Simulation summary

| compound | system | functional | remark | ε(+3/+1) − E_VBM (orthorhombic HfO2) [eV] |
|---|---|---|---|---|
| an O vacancy with added H near the interface of orthorhombic HfO2(100) on amorphous SiO2 | 0.7 Å into the orthorhombic HfO2 from interface 1 | HSE06 | one site in one model; the passivant doesn't stay bonded at the defect; the defect moves or rebonds away from this site; its depth differs with its charge; this method missed its lab check | 3.76 |